Ru₃IrO₈ (C2/m), neutral oxygen vacancy (VO) (site 3 of 3), 24-atom supercell, referenced to the pure elements by SevenNet-0 (machine-learned potential) -> defect formation energy 3.48 eV
YSc5N6 (P2/m), neutral N vacancy (site 3 of 4), 24-atom cell, from the pure elements by GGA-PBEsol -> defect formation energy 3.57 eV
HfZrN (Pmn2₁), neutral hafnium vacancy (VHf), 24-atom supercell, referenced to the pure elements by r²SCAN -> defect formation energy 4.00 eV
PbAl₂SnO₆ (R3), neutral aluminum vacancy (VAl) (site 2 of 2), 40-atom supercell, referenced to the pure elements by PET-OMat-S (machine-learned potential) -> defect formation energy 6.76 eV
Mg₂Zn₃S₄Se (Cm), neutral magnesium vacancy (VMg) (next to 3 S and 1 Se), 30-atom supercell, referenced to the pure elements by SevenNet-l3i5 (machine-learned potential) -> defect formation energy 5.08 eV
Ti6GaPb (P-6m2), neutral Ga-on-Ti antisite (site 1 of 2), 24-atom cell, from the pure elements by GGA-PBE -> defect formation energy -0.14 eV
tungsten mononitride (P3̄m1), neutral interstitial hydrogen (Hᵢ), 36-atom cell, W-rich growth conditions by PET-MAD-S 1.6 (machine-learned potential) -> defect formation energy 1.93 eV
boron nitride (P6̄m2), neutral interstitial oxygen (Oᵢ), 36-atom cell, N-rich growth conditions by DFT-LDA (remark: doubtful: it includes the strain energy of another functional's geometry) -> defect formation energy 1.20 eV
In₂AlAs₂Sb (Imm2), neutral aluminum vacancy (VAl), 30-atom supercell, referenced to the pure elements by GGA-PBE -> defect formation energy 2.77 eV
Se (P3121), neutral O interstitial, 27-atom cell, from the pure elements by r2SCAN+D3(BJ) (remark: doubtful: it includes the strain energy of another functional's geometry) -> defect formation energy 0.20 eV
Sr₅Si₃ (I4/mcm), neutral silicon vacancy (VSi) (8-fold site), 32-atom cell, Si-rich growth conditions by PET-MAD-S 1.6 (machine-learned potential) -> defect formation energy 1.71 eV
TiCrCo4 (F-43m), neutral Ti-on-Co antisite, 24-atom cell, from the pure elements by DFT-LDA (remark: doubtful: it includes the strain energy of another functional's geometry) -> defect formation energy -0.79 eV
SnC (P63mc), neutral C vacancy (site 1 of 2), 32-atom cell, Sn-rich by GGA-PBEsol -> defect formation energy 1.89 eV
In₃P₂As (P3m1), neutral interstitial indium (Inᵢ), 24-atom supercell, referenced to the pure elements by GGA-PBEsol (remark: doubtful: it includes the strain energy of another functional's geometry) -> defect formation energy 2.34 eV
GeSi₃O₈ (Cmmm), neutral silicon on the germanium site (SiGe), 48-atom supercell, referenced to the pure elements by SevenNet-0+D3(BJ) (machine-learned potential) -> defect formation energy -3.08 eV
Ta7NbC8 (C2/m), neutral C vacancy (site 1 of 4), 32-atom cell, from the pure elements by PET-OMAD-S (machine-learned potential) -> defect formation energy 0.24 eV
CsCl-type ScRh, neutral rhodium vacancy (VRh), 32-atom cell, Rh-rich growth conditions by r²SCAN -> defect formation energy 2.53 eV
ZrSSe (P-6m2), neutral Zr vacancy (next to 6 S), 24-atom cell, from the pure elements by PBE+D3(BJ) -> defect formation energy 6.62 eV
GeIn₂Te₄, neutral tellurium vacancy (VTe) (6-fold site) in a sheet, 28-atom supercell, referenced to the pure elements by GGA-PBEsol (remark: doubtful: the cell's symmetry or starting geometry may have kept it from a lower structure) -> defect formation energy 1.30 eV
Cu2SSe (P3m1), neutral S vacancy (site 2 of 3), 36-atom cell, from the pure elements by GGA-PBE -> defect formation energy 1.35 eV
lead metagermanate (R3̄c), neutral oxygen vacancy (VO), 40-atom supercell, referenced to the pure elements by MACE-MPA-0+D3(BJ) (machine-learned potential) -> defect formation energy 3.17 eV
Ga2TeSe (R3m), neutral Se vacancy, 28-atom cell, from the pure elements by DFT-LDA (remark: doubtful: it includes the strain energy of another functional's geometry) -> defect formation energy 3.30 eV
SiGe₅N₈ (Pm), neutral nitrogen vacancy (VN) (site 4 of 8), 28-atom supercell, referenced to the pure elements by vdW-DF-cx (remark: doubtful: it includes the strain energy of another functional's geometry) -> defect formation energy 2.31 eV
Zr2TiPtSi4 (Pm), neutral Si vacancy (next to 2 Pt, 2 Si, 2 Ti and 3 Zr), 32-atom cell, from the pure elements by PET-OMat-S (machine-learned potential) -> defect formation energy 0.66 eV
CdHgZnS₃ (P3m1), neutral mercury on the zinc site (HgZn), biaxial ε∥ = +2%, (0001) plane in the ordered lattice's basis, cell size 24 atoms, μi at pure-element values by PET-OMat-S (machine-learned potential) -> defect formation energy 1.09 eV
Al₄As₃P (P4̄3m), neutral aluminum vacancy (VAl), 32-atom supercell, referenced to the pure elements by GGA-PBE (remark: doubtful: it includes the strain energy of another functional's geometry) -> defect formation energy 4.24 eV
Nb₅Sb₄ (I4/m), neutral interstitial hydrogen (Hᵢ), 27-atom supercell, referenced to the pure elements by GGA-PBE -> defect formation energy -0.37 eV
MgHgTe₂ (R3m), neutral tellurium vacancy (VTe) (next to 1 Hg and 3 Mg), 28-atom supercell, referenced to the pure elements by PET-OMat-S+D3(BJ) (machine-learned potential) -> defect formation energy 1.99 eV
marcasite-type ruthenium diarsenide (Pnnm), neutral ruthenium vacancy (VRu), 24-atom cell, Ru-rich growth conditions by r²SCAN -> defect formation energy 3.34 eV
Ga₃Al₃AsSb₅ (P1), neutral aluminum vacancy (VAl) (site 3 of 3), 24-atom supercell, referenced to the pure elements by r2SCAN+D3(BJ)-ATM (remark: doubtful) -> defect formation energy 2.44 eV
WMoS₄ (Pm), neutral tungsten on the molybdenum site (WMo), 36-atom supercell, referenced to the pure elements by r2SCAN+D3(BJ) -> defect formation energy 0.21 eV
magnesium stannide (P6̄2m), neutral magnesium vacancy (VMg) (next to 6 Mg and 6 Sn), 36-atom cell, Sn-rich growth conditions by DFT-LDA -> defect formation energy 0.29 eV